Computed values

Q: What does GGA-PBEsol give for AlGaSnBi2 in P4/nmm (1 + 1 superlattice)?
A: The volume is 25.6 Å³/atom.

Task: estimate the r2SCAN meta-GGA result for MoCoRhAl3 in Pmma (2 + 2 superlattice).
Answer: volume 13.2 Å³/atom